Computed values

Crystal	Symmetry	Case	Method	Remark	ΔHf [eV/atom]
HfTiS4	Pc	-	GGA-PBEsol	doubtful: it includes the strain energy of another functional's geometry	-1.4
Nb5CN4	R-3m	-	DFT-LDA	-	-1.4
Pb2RbPBr2	P-6m2, #187	-	GGA-PBEsol	-	-0.8
TaCdSbO6	F-43m, #216	-	SevenNet-0+D3(BJ) (machine-learned potential)	-	-1.8
AlAgO2	R-3m, #166	-	SevenNet-l3i5 (machine-learned potential)	-	-1.9
TaNb2N3	Amm2	-	GGA-PBEsol	doubtful: it includes the strain energy of another functional's geometry	-1.6
Sn3CuO4	P4mm, #99	-	GGA-PBEsol	doubtful: it includes the strain energy of another functional's geometry	-1.1
Hf2CO	R-3m	-	DFT-LDA	-	-2.1
Hf3TiS8	P2/m	-	PBE+D3(BJ)	-	-1.6
Ti2ScKO6	Amm2, #38	-	GGA-PBEsol	doubtful: it includes the strain energy of another functional's geometry	-3.0
AlScO3	R-3, #148	-	WC	-	-3.4
VMoTa2C4	C2/m, #12	-	RPBE	doubtful: it includes the strain energy of another functional's geometry	-0.4
Mn2RbAsSe	I-4m2, #119	-	SCAN	not the ground state; doubtful: it includes the strain energy of another functional's geometry	-0.4
IrMoSe2Te2	P2/m, #10	-	MACE-MPA-0 (machine-learned potential)	-	-0.2
VWGeSi3	P4mm, #99	-	SevenNet-l3i5 (machine-learned potential)	-	-0.3
Cu2SSe	P3m1	-	DFT-LDA	-	-0.1
CsCu2Cl3	Cmcm	-	GGA-PBEsol	-	-1.0
Sr2NH	R-3m, #166	-	GGA-PBE	-	-0.6
GaInTe3	P63/mmc, #194	-	GGA-PBE	-	-0.1
Sn2GeSiS8	Pmmm, #47	-	r²SCAN	-	-0.2
Ga2YN3	Cm, #8	-	GGA-PBE	doubtful: it includes the strain energy of another functional's geometry	-0.7
Cu2YLaSb4	P4mm, #99	-	GGA-PBEsol	-	-0.7
W2Nb2SSe7	P3m1, #156	-	PBE+D3(BJ)	-	-0.7
SnAgAu2	Amm2, #38	-	r2SCAN+rVV10	doubtful: it includes the strain energy of another functional's geometry	0.0
Re3Mn3In2C2	Pmmm	-	PET-OMat-S (machine-learned potential)	not the ground state	0.2
WIrO5	Amm2, #38	-	r2SCAN+D3(BJ)-ATM	doubtful: it includes the strain energy of another functional's geometry	-1.5
Y2MgZrO6	P21/c	-	MACE-MPA-0+D3(BJ) (machine-learned potential)	-	-3.5
NiCo2V3Si3	P3m1, #156	-	DFT-LDA	-	-0.4
GaIn2BiO6	R3, #146	-	MACE-MPA-0+D3(BJ) (machine-learned potential)	-	-1.7
AgAuNb2Sc2	P1, #1	P1 order	r²SCAN	doubtful: it includes the strain energy of another functional's geometry	-0.1
CuNaH2O2	C2, #5	-	r²SCAN	-	-1.0
HgCu4Zr4Ge	Cmmm, #65	-	GGA-PBEsol	-	-0.3